- BiSbTe3 (Pnma): r²SCAN with spin-orbit coupling inversion energy by r2SCAN (negative if inverted) 0.51 eV
- Cs5Bi2 (R-3m): r²SCAN with spin-orbit coupling inversion energy by r2SCAN (negative if inverted) 0.00 eV